Computed values

crystal & space group & case & functional & remark & result \\
\hline
acid ionization [Au(C$_2$H$_4$NO$_2$)(H$_2$O)](aq) ⇌ H⁺(aq) + [Au(C$_2$H$_4$NO$_2$)(OH)]⁻(aq) & - & ligand, in any protonation state: glycinate & PBE0-D3(BJ)/SMD//B3LYP-D4 with no outer waters and a literature proton hydration energy & the same calculation in ωB97M-V/SMD missed its lab check; the method's mean absolute error on like measurements is 4.1 log units & pKa at 25 °C 6.4 \\
outward diffusion of N at the Rh(100) surface & - & the most weakly bound atom of an adsorbed layer of 5.2 N atoms/nm² (3 per cell), with the others left on the surface, from its most stable site 2.15 to 4.3 Å deep to that up to 2.15 Å deep & BEEF-vdW on rescaled rev-vdW-DF2 geometries & not checked against measurements & overall barrier (without zero-point energy) 1.04 eV \\
α-quartz SiO2(0001) with 9.7 F per nm² & - & etch step (*O)2SiF2 + HF(g) + NH3(g) → (*O)SiF3 + *OH + NH3(g) (HF breaking the Si-O back bond, with NH3 as the proton's relay), 1.44 nm² cell & HSE06-D3(BJ)//r²SCAN+rVV10 with a CCSD(T) cluster correction & r2SCAN+rVV10 missed its lab check on barriers; a barrierless path may exist; a higher saddle may lie on the way; the saddle covers only a later part of the step; the saddle covers only part of the step & reverse barrier (from the adsorbed products) 0.18 eV \\
CdI2-type hafnium disulphide & - & nickel incorporated on the hafnium sublattice, chemical potentials referenced to the elemental phases & HSE06 & a hybrid suits this metal reservoir poorly; not checked against measurements & formation energy with Fermi level in mid gap 4.95 eV; most stable charge with Fermi level in mid gap -2 e; formation energy with Fermi level at valence band top (charge 0) 5.65 eV; formation energy with Fermi level at valence band top (charge -1) 6.15 eV; formation energy with Fermi level at valence band top (charge -2) 6.81 eV \\
cobalt disilicide (CoSi$_2$) & No. 225 & added Rh atom, on a Co site, having kicked out the Co atom & r2SCAN & - & relaxation volume (192-site supercell) 9.8 Å³; distance from the defect atom to the nearest Si atom 2.41 Å; Bader charge of the Rh defect atom -1.70 e \\
diamond cubic silicon & - & complex of antimony on a lattice site and platinum on a lattice site, charge 0, spin 1/2, about Cs symmetry, nucleus: Pt with 3 Si at 2.30 to 2.33 Å and 1 Sb at 2.55 Å, part of the defect and with the most spin & PBEsol on HSE06 geometries & transition-metal guests' couplings missed their lab check; the orbital term is left out, and may be large & axial ¹⁹⁵Pt hyperfine coupling b (A∥ = a + 2b) 212 MHz \\
3C-gallium(III) phosphide & - & hafnium incorporated on the gallium sublattice, charge 0, spin 1/2, about D2 symmetry, nucleus: Ga with 4 P at 2.35 to 2.36 Å, 3.9 Å from the atom with the most spin, mean of 4 alike, the lower in isotropic coupling's size of 2 such & PBEsol on HSE06 geometries & the isotropic part lacks core polarization & isotropic ⁶⁹Ga hyperfine coupling a 26.5 MHz; axial ⁶⁹Ga hyperfine coupling b (A∥ = a + 2b) 0.29 MHz \\
TiAl & P4/mmm & L10 structure, in compression along [001], other stresses relaxed & r2SCAN & past the first instability in r2SCAN & volume change (at 12% compressive strain) -2.9 %; volume change (at 14% compressive strain) -2.8 % \\
Ti(N(CH3)2)4 on a clean Cu(100) slab & - & molecular adsorption, coverage 0.99 nm⁻² & r²SCAN+rVV10 & - & net Bader charge on the adsorbate -0.08 e; work function change on adsorption -1.76 eV \\
sinoite (disilicon dinitride oxide) & - & complex of aluminum incorporated on the silicon sublattice and aluminum incorporated on the silicon sublattice, charge 0, spin 1, about C1 symmetry, nucleus: Al with 1 O at 1.68 Å and 3 N at 1.79 to 1.89 Å, part of the defect, 1.86 Å from the atom with the most spin & PBEsol on HSE06 geometries & the isotropic part lacks core polarization & isotropic ²⁷Al hyperfine coupling a -17.1 MHz; axial ²⁷Al hyperfine coupling b (A∥ = a + 2b) -0.28 MHz \\
Si-Cl cleavage reaction between the OH⁻ anion and halogen-etched silicon in aqueous media (cluster model: Si(SiH$_3$)$_3$-Cl) & - & explicit solvation by 2 extra waters, 1 molar etchant, direct channel, not via an adduct & r²SCAN-D4/SMD//B3LYP-D4 & this method missed its lab check & Gibbs energy of the reactant complex relative to the separated reactants (25 °C) 30.6 kJ/mol; Gibbs energy of the product complex relative to the separated reactants (25 °C) -84.2 kJ/mol \\
an intermediate of the gas-phase ligand exchange MoO2(acac)2 + SiH3N(CH3)2 → MoO2(N(CH3)2)(acac) + SiH3OC(CH3)(CHC(CH3)(O)) & - & singlet, with both the old and the new bonds; acac: acetylacetonate & r²SCAN-D4//ωB97X-D3(BJ) (ωB97X-V for some structures) & not checked against measurements & enthalpy at 298 K relative to the separated reactants -2.0 kJ/mol \\
Ti migration along the Σ9 (114)[1-10] symmetric tilt GB of bcc Mo & - & - & RPBE & the same calculation in r2SCAN missed its lab check & activation energy including any defect formation (along [1-10]) 2.56 eV; activation energy including any defect formation (along [22-1]) 2.96 eV; activation energy in the easiest direction minus the bulk's -1.53 eV; activation energy in the easiest direction minus the bulk's, plus the segregation energy -1.79 eV \\
antipolar orthorhombic (Pbca) Hf0.5Zr0.5O2 with Sc on 3.12% of the cation sites and H on 1.56% of the anion sites & - & stress-free, one quasi-random Zr16Hf15ScO63H cell & PBEsol & not checked against measurements & calculated band gap (counting any defect levels) 3.92 eV \\
AbBcBbA BcCaCcB to AbBcBbA CaAbAaC sliding transition of a parallel WSi$_2$N$_4$ bilayer & - & strain: -2% biaxial, stacking order: bottom → top, anions: uppercase & r²SCAN+rVV10 & not checked against measurements & lattice constant (fixed at the lone layer's with this strain) 2.837 Å; change in the electrostatic potential step (vacuum above minus below) -212.6 mV; switchable 2D polarization (half the magnitude of the change in the vertical dipole per area) 0.941 pC/m; interlayer binding energy 27.42 meV/Å²; sliding barrier 10.90 meV per unit cell; sliding barrier per area 1.563 meV/Å² \\
alpha-aluminum oxide & No. 167 & complex of an interstitial hydrogen atom and zinc incorporated on the aluminum sublattice, spin state with total moment 0 μB for defect charge 0 and 1 μB for defect charge -1, metastable form of the defect at charge 0 & HSE06 & one charge is never the lowest (negative U); other motions may carry the capture; one vibration describes it poorly; from an extrapolated curve; such barriers missed their lab check, and real ones can be far lower & Marcus capture barrier (hole capture at charge -1) 0.40 eV \\